Within GGA-PBE, fluorite titania (Fm-3m) is found to have a net magnetic moment of 0.00 μB per atom.
Within DD-r2SCANH with spin-orbit coupling, double perovskite calcium orthotellurate is found to have a theoretical band gap of 7.02 eV.
Within r²SCAN, La5Mn4Si4H6 (I4/mmm) (transition: Néel) is found to have an energy of disordered spins above the order of 145 meV per spin, a share of their size that disordered spins keep of 99 % and a change of pressure as the spins disorder of 0.1 GPa.
Within HSE, rhombohedral PtTiF6 (R-3) is found to have a theoretical least direct gap of 3.38 eV.
Within r²SCAN, rhombohedral Li6BN3 (R-3) is found to have a formation energy of -0.65 eV per atom.
hexagonal SrBe3O4 (P-62c) was studied in evGW0, where its theoretical band gap equals 7.08 eV.
hexagonal BaAgAs (P-6m2) was studied in HSE, where its theoretical band gap equals 0.26 eV.
V5Ga4 (P63/mcm) was studied in GGA-PBE, where its formation energy equals -0.18 eV per atom.
hexagonal CsBaAcCl6 (P-6) was studied in GGA-PBE, where its density equals 4.19 g/cm³, its energy above competing phases equals 15 meV/atom and its cohesive energy equals 4.11 eV/atom.
Within r²SCAN, monoclinic lithium metavanadate is found to have a net magnetic moment of 0.00 μB per atom.
monoclinic sodium ditungstate (C2/m) was studied in GGA-PBE, where its formation energy equals -2.16 eV per atom. As measured, Na2W2O7 (Cmce) has a formation enthalpy of -2401 kJ/mol, or -2.262 eV/atom.
Within r²SCAN, tetragonal KCa2Sb2 (I4/mmm) is found to have a theoretical band gap of 0.11 eV.
Within r²SCAN, orthorhombic CuGeSiO5 (Imm2) is found to have a volume of 17.2 Å³ per atom.
Within r2SCAN+U fit to orders, rhombohedral Fe3CrO6 (R32) (transition: Néel) is found to have a mean-field Néel temperature by the fit to orders of 856 K, a Curie-Weiss temperature by the fit to orders of -875 K, a magnon bandwidth by the fit to orders of 114 meV and a magnon speed by the fit to orders of 25.2 km/s.
orthorhombic SrCaPb (Pnma) was studied in GLLB-SC, where its theoretical excess of the least direct gap over the band gap in GLLB-SC equals 0.00 eV.
Within r2SCAN+U, monoclinic Mn2V3O8 (Cm) is found to have a density of 4.33 g/cm³.
Within r²SCAN, tetragonal Ba2ZnF6 (I4/mmm) is found to have a formation energy of -3.66 eV per atom.
Within r²SCAN, orthorhombic CaPt(CN)2 (Amm2) is found to have a theoretical least direct gap of 0.54 eV.
hexagonal MnNiGe (P6_3/mmc) was studied in r²SCAN, where its density equals 7.92 g/cm³, its cohesive energy equals 4.21 eV/atom and its states at Fermi level equals 0.47 per eV per atom.
Within r²SCAN, orthorhombic TiNiAl (Cmcm) is found to have a volume of 13.8 Å³ per atom.
Th3Pt3Sb4 (I-43d) was studied in HSE, where its theoretical band gap equals 1.35 eV.
Within r²SCAN, monoclinic MoP3 (P2_1/m) (spin-paired calculation) is found to have a formation energy of -0.31 eV per atom.
monoclinic Na5Ti2Sb4 (C2) was studied in r²SCAN, where its largest atomic moment equals 0.56 μB, its magnetisation equals 0.00 T and its lead of parallel spins over the best other order equals -1 meV per magnetic atom.
Within r²SCAN, AuSnF8 (P1) (no spin) is found to have a density of 5.56 g/cm³ and a cohesive energy of 3.14 eV/atom.